Simulation summary

Crystal & Symmetry & System & Theory & Work function φ [eV] \\
\hline
GaY$_3$C & Pm$\bar{3}$m, #221 & (210) surface plane, Y$_2$C termination above YGa & r2SCAN & 2.83 \\
CsCl-type LuCd & Pm-3m & (111) surface, ending in Cd over Lu & r2SCAN & 3.89 \\